Calculated properties

compound, symmetry, system, method, result
TiTaNbRh(110) surface, "P4mm, no. 99", t_film = 9.0 Å, DFT (PBEsol), "near-Fermi-level density of states (DOS, window half-width ≈ 0.2 eV) 1.122 states/eV per atom"
YSc2GaN4, "R3m, no. 160", -, HSE06 hybrid DFT, calculated maximum bandgap in the neighbourhood of the Fermi energy 1.272 eV; calculated E_gap (HOMO-LUMO) 1.272 eV